formula & case & theory & remark & result \\
\hline
an isolated pair of neutral Ga and Cs atoms & lowest electronic state found, classical scattering by the repulsive part of the potential, by centre-of-mass energy & scalar-relativistic ωB97M-V & not checked against measurements & momentum-transfer cross section at 100 eV 4.96 Å²; momentum-transfer cross section at 300 eV 3.02 Å²; momentum-transfer cross section at 1000 eV 1.68 Å²; momentum-transfer cross section at 3000 eV 0.878 Å² \\
manganese–molybdenum neutral-atom pair in isolation & lowest electronic state found, classical scattering, repulsive part of the potential, vs. center-of-mass energy & scalar-relativistic ωB97M-V & not checked against measurements & momentum-transfer cross section at 100 eV 3.50 Å²; momentum-transfer cross section at 300 eV 2.31 Å²; momentum-transfer cross section at 1000 eV 1.34 Å²; momentum-transfer cross section at 3000 eV 0.704 Å² \\
vanadium–germanium neutral-atom pair in isolation & lowest electronic state found, classical scattering, repulsive part of the potential, vs. center-of-mass energy & scalar-relativistic r2SCAN & not checked against measurements & momentum-transfer cross section at 100 eV 3.66 Å²; momentum-transfer cross section at 300 eV 2.23 Å²; momentum-transfer cross section at 1000 eV 1.12 Å²; momentum-transfer cross section at 3000 eV 0.574 Å² \\
germanium–yttrium neutral-atom pair in isolation & lowest electronic state found, classical scattering, repulsive part of the potential, vs. center-of-mass energy & scalar-relativistic r2SCAN & not checked against measurements & momentum-transfer cross section at 100 eV 4.41 Å²; momentum-transfer cross section at 300 eV 2.68 Å²; momentum-transfer cross section at 1000 eV 1.44 Å²; momentum-transfer cross section at 3000 eV 0.766 Å² \\
nickel–antimony neutral-atom pair in isolation & lowest electronic state found, classical scattering, repulsive part of the potential, vs. center-of-mass energy & scalar-relativistic MP2 & not checked against measurements; far from CCSD(T), as second order isn't enough & momentum-transfer cross section at 100 eV 4.32 Å²; momentum-transfer cross section at 300 eV 2.80 Å² \\
cadmium–indium neutral-atom pair in isolation & lowest electronic state found, classical scattering, repulsive part of the potential, vs. center-of-mass energy & scalar-relativistic ωB97M-V & not checked against measurements & momentum-transfer cross section at 100 eV 5.46 Å²; momentum-transfer cross section at 300 eV 3.54 Å²; momentum-transfer cross section at 1000 eV 1.97 Å²; momentum-transfer cross section at 3000 eV 1.08 Å² \\
gallium–strontium neutral-atom pair in isolation & lowest electronic state found, classical scattering, repulsive part of the potential, vs. center-of-mass energy & scalar-relativistic CCSD(T) & not checked against measurements & momentum-transfer cross section at 100 eV 4.34 Å²; momentum-transfer cross section at 300 eV 2.58 Å²; momentum-transfer cross section at 1000 eV 1.41 Å²; momentum-transfer cross section at 3000 eV 0.744 Å² \\
fluorine–tungsten neutral-atom pair in isolation & lowest electronic state found, classical scattering, repulsive part of the potential, vs. center-of-mass energy & scalar-relativistic LDA & not checked against measurements & momentum-transfer cross section at 100 eV 2.86 Å²; momentum-transfer cross section at 300 eV 1.80 Å²; momentum-transfer cross section at 1000 eV 0.968 Å²; momentum-transfer cross section at 3000 eV 0.479 Å² \\
oxygen–iridium neutral-atom pair in isolation & lowest electronic state found, classical scattering, repulsive part of the potential, vs. center-of-mass energy & scalar-relativistic CCSD(T) & not checked against measurements & momentum-transfer cross section at 100 eV 2.76 Å²; momentum-transfer cross section at 300 eV 1.75 Å²; momentum-transfer cross section at 1000 eV 0.943 Å²; momentum-transfer cross section at 3000 eV 0.460 Å² \\
gallium–lutetium neutral-atom pair in isolation & lowest electronic state found, classical scattering, repulsive part of the potential, vs. center-of-mass energy & scalar-relativistic MP2 & not checked against measurements; less sure, as one determinant describes the pair poorly & momentum-transfer cross section at 100 eV 4.44 Å² \\
calcium–gallium neutral-atom pair in isolation & lowest electronic state found, classical scattering, repulsive part of the potential, vs. center-of-mass energy & scalar-relativistic CCSD(T) & not checked against measurements & momentum-transfer cross section at 100 eV 3.73 Å²; momentum-transfer cross section at 300 eV 2.12 Å²; momentum-transfer cross section at 1000 eV 1.06 Å²; momentum-transfer cross section at 3000 eV 0.532 Å² \\
an isolated pair of neutral Ar and Te atoms & lowest electronic state found, classical scattering by the repulsive part of the potential, by centre-of-mass energy & scalar-relativistic r2SCAN & not checked against measurements & momentum-transfer cross section at 100 eV 4.78 Å²; momentum-transfer cross section at 300 eV 2.83 Å²; momentum-transfer cross section at 1000 eV 1.42 Å²; momentum-transfer cross section at 3000 eV 0.688 Å² \\
xenon–osmium neutral-atom pair in isolation & lowest electronic state found, classical scattering, repulsive part of the potential, vs. center-of-mass energy & scalar-relativistic LDA & not checked against measurements & momentum-transfer cross section at 100 eV 5.75 Å²; momentum-transfer cross section at 300 eV 3.79 Å²; momentum-transfer cross section at 1000 eV 2.19 Å²; momentum-transfer cross section at 3000 eV 1.24 Å² \\
aluminum–iodine neutral-atom pair in isolation & lowest electronic state found, classical scattering, repulsive part of the potential, vs. center-of-mass energy & scalar-relativistic ωB97M-V & not checked against measurements & momentum-transfer cross section at 100 eV 4.20 Å²; momentum-transfer cross section at 300 eV 2.43 Å²; momentum-transfer cross section at 1000 eV 1.23 Å²; momentum-transfer cross section at 3000 eV 0.578 Å² \\
chromium–indium neutral-atom pair in isolation & lowest electronic state found, classical scattering, repulsive part of the potential, vs. center-of-mass energy & scalar-relativistic ωB97M-V & not checked against measurements & momentum-transfer cross section at 100 eV 4.50 Å²; momentum-transfer cross section at 300 eV 2.69 Å²; momentum-transfer cross section at 1000 eV 1.42 Å²; momentum-transfer cross section at 3000 eV 0.750 Å² \\
arsenic–hafnium neutral-atom pair in isolation & lowest electronic state found, classical scattering, repulsive part of the potential, vs. center-of-mass energy & scalar-relativistic LDA & not checked against measurements & momentum-transfer cross section at 100 eV 4.60 Å²; momentum-transfer cross section at 300 eV 2.95 Å²; momentum-transfer cross section at 1000 eV 1.67 Å²; momentum-transfer cross section at 3000 eV 0.940 Å² \\
indium–xenon neutral-atom pair in isolation & lowest electronic state found, classical scattering, repulsive part of the potential, vs. center-of-mass energy & scalar-relativistic MP2 & not checked against measurements & momentum-transfer cross section at 100 eV 5.89 Å²; momentum-transfer cross section at 300 eV 3.73 Å² \\
sodium–chlorine neutral-atom pair in isolation & lowest electronic state found, classical scattering, repulsive part of the potential, vs. center-of-mass energy & scalar-relativistic ωB97M-V & not checked against measurements & momentum-transfer cross section at 100 eV 2.59 Å²; momentum-transfer cross section at 300 eV 1.39 Å²; momentum-transfer cross section at 1000 eV 0.647 Å²; momentum-transfer cross section at 3000 eV 0.257 Å² \\
krypton–tin neutral-atom pair in isolation & lowest electronic state found, classical scattering, repulsive part of the potential, vs. center-of-mass energy & scalar-relativistic MP2 & not checked against measurements & momentum-transfer cross section at 100 eV 5.24 Å²; momentum-transfer cross section at 300 eV 3.22 Å²; momentum-transfer cross section at 1000 eV 1.79 Å²; momentum-transfer cross section at 3000 eV 0.933 Å² \\
rubidium–lutetium neutral-atom pair in isolation & lowest electronic state found, classical scattering, repulsive part of the potential, vs. center-of-mass energy & scalar-relativistic PBE0 & not checked against measurements & momentum-transfer cross section at 100 eV 5.15 Å²; momentum-transfer cross section at 300 eV 3.20 Å²; momentum-transfer cross section at 1000 eV 1.78 Å²; momentum-transfer cross section at 3000 eV 0.988 Å² \\
argon–platinum neutral-atom pair in isolation & lowest electronic state found, classical scattering, repulsive part of the potential, vs. center-of-mass energy & scalar-relativistic ωB97M-V & not checked against measurements & momentum-transfer cross section at 100 eV 4.21 Å²; momentum-transfer cross section at 300 eV 2.66 Å²; momentum-transfer cross section at 1000 eV 1.47 Å²; momentum-transfer cross section at 3000 eV 0.761 Å² \\
scandium–thallium neutral-atom pair in isolation & lowest electronic state found, classical scattering, repulsive part of the potential, vs. center-of-mass energy & scalar-relativistic MP2 & not checked against measurements; less sure, as one determinant describes the pair poorly & momentum-transfer cross section at 100 eV 4.87 Å² \\
an isolated pair of neutral H and S atoms & lowest electronic state found, classical scattering by the repulsive part of the potential, by centre-of-mass energy & scalar-relativistic r2SCAN & not checked against measurements & momentum-transfer cross section at 100 eV 0.737 Å²; momentum-transfer cross section at 300 eV 0.285 Å²; momentum-transfer cross section at 1000 eV 0.0786 Å²; momentum-transfer cross section at 3000 eV 0.0201 Å² \\
silicon–bismuth neutral-atom pair in isolation & lowest electronic state found, classical scattering, repulsive part of the potential, vs. center-of-mass energy & scalar-relativistic CCSD(T) & not checked against measurements & momentum-transfer cross section at 100 eV 4.38 Å²; momentum-transfer cross section at 300 eV 2.67 Å²; momentum-transfer cross section at 1000 eV 1.42 Å² \\